{"formula": "ordered W0.5Mo0.5S2", "sg": "P-6m2", "xc": "rVV10", "calculated smallest direct gap [eV]": 1.398, "experimental value": "W0.5Mo0.5S2 (alloy, P63/mmc): smallest direct gap 1.86 eV (300 K, A exciton transition energy, exciton binding not added)"}
{"formula": "cubic BaF2", "sg": "Fm-3m", "case": "initially fluorite-type", "xc": "N12-SX", "calculated smallest direct gap [eV]": 8.988, "experimental value": "smallest direct gap 11.0 eV (fluorite, single crystal, Γ15-Γ1 interband transition, above exciton peak, reflection spectra)"}
{"formula": "Li2BiSbSe4", "sg": "P2/m", "case": "with the lattice vectors of Li2BiSbS4", "xc": "HSE06", "calculated smallest direct gap [eV]": 1.091}
{"formula": "SrCaS2O8", "sg": "P-3m1", "xc": "HSE06", "calculated smallest direct gap [eV]": 7.138}
{"formula": "beta-Li3N", "xc": "GAM", "calculated smallest direct gap [eV]": 1.612}
{"formula": "ordered MgS0.5Se0.5", "sg": "P-4m2", "xc": "HSE06", "calculated smallest direct gap [eV]": 1.909}
{"formula": "magnesium cadmium zinc selenide (Mg2CdZnSe4)", "sg": "I-42m", "xc": "TASK", "calculated smallest direct gap [eV]": 3.342}
{"formula": "ZnIn3SbTe4", "sg": "P1", "case": "with the lattice vectors of ZnIn3AsTe4", "xc": "HSEsol", "calculated smallest direct gap [eV]": 1.447}